DFT results

We ran HSE06 hybrid DFT on ordered FeAsSb₀.₇₅P₀.₂₅ (Cm) (remark: doubtful: it includes the strain energy of another functional's geometry) and found that its energy of mixing from FeAsP and FeAsSb in the P2/m structure is -1.980 meV/atom. When ordered FeAsSb₀.₂₅P₀.₇₅ (Cm) is calculated with HSE06 hybrid DFT (remark: doubtful: it includes the strain energy of another functional's geometry), the energy of mixing from FeAsP and FeAsSb in the P2/m structure is -4.622 meV/atom.